At the SCAN level, LiH2N in Pccn (remark: doubtful: it includes the strain energy of another functional's geometry) shows a relative energy vs. the I-4 polymorph of 23.79 meV per atom.
At the r²SCAN level, stannite-type Ag2ZnSnS4 shows a relative energy vs. the I-4 polymorph of 19.58 meV per atom.